First-principles data

Task: estimate the r2SCAN meta-GGA result for CoNiGe2(010) (Pmn21, orthorhombic) (slab thickness = 21.3 Å).
Answer: surface energy per unit area 2.4 J/m2

Task: estimate the DFT (PBEsol) result for ordered Hf0.5Zr0.5C (R-3m, rhombohedral).
Answer: V/N 12 Å³ per atom